DFT results

When HgS (phase not stated) is measured, the formation enthalpy is -58.2 kJ/mol (298 K). We ran vdW-DF-C09 on wurtzite mercury sulfide (space group #186) and found that its ΔH_f is -0.36 eV atom⁻¹.
When KRbIn2As2O (space group #8) (under +2.25% shear between [010] and [100]) is calculated with HSE06 hybrid DFT, the calculated bandgap energy is 1.45 eV.
When NiO (Fm-3m) is measured, the band gap is 4.2 eV (probably optical gap). When rocksalt nickel oxide is calculated with HSE06 hybrid DFT (remark: not the ground state), the calculated bandgap energy is 3.00 eV.
We ran LAK on ordered KBa0.5Sr0.5I3 (space group #146) ((0001) in-plane biaxial strain of -1.5%) and found that its calculated bandgap energy is 4.65 eV.
We ran PET-OMAD-S (machine-learned potential) on tellurium trioxide (space group #167) (+3% strain along [0001], no Poisson relaxation) and found that its strain energy is 7.459 meV per atom and its axial stress under uniaxial loading (tensile positive) is 6.384 GPa.
When Ca3Sn (space group #221) is calculated with r2SCAN+SOC, the D(E) averaged from about 0.2 eV below to about 0.2 eV above E_F is 0.326 states/eV per atom.
We ran HSE12+SOC on SrRu2P2 (space group #69) and found that its volume is 18.0 Å3/atom.
When Sc2Zn3Ge (space group R-3m) is calculated with r2SCAN meta-GGA, the D(E) averaged from about 0.2 eV below to about 0.2 eV above E_F is 0.613 states/eV per atom, the Drude plasma energy ħω_p averaged over directions is 4.196 eV, the unscreened plasma energy in the basal plane is 4.061 eV, the intraband plasma frequency ω_p (E ∥ c) is 4.452 eV, the orientation-averaged ρλ product is 13.78 10⁻¹⁶ Ω m² and the ab-plane ρ × λ is 12.99 10⁻¹⁶ Ω m².